Calculated properties

We ran harmonic phonons in HSE06 (as a correction to r2SCAN's) on HoGaO3 [Pnma] and found that its HSE06-calculated single-axis √⟨u²⟩ of O at T = 298 K is 0.072 angstrom and its average vibrational frequency of oxygen atoms with the HSE06 hybrid functional is 442 cm-1.

When orthorhombic barium monoferrite [Cmc2_1, orthorhombic] is calculated with r2SCAN+U, the formation energy per atom is -2.2 eV/atom.

When the (10-10) surface plane of rhombohedral TaLiI6 [R-3, rhombohedral] is calculated with r2SCAN+rVV10, the γ_surf is 0.2 J m-2.

When the (110) surface of elpasolite-type K2LiFeF6 [Fm-3m] is calculated with DFT (r2SCAN), the γ_surf is 0.5 J m-2.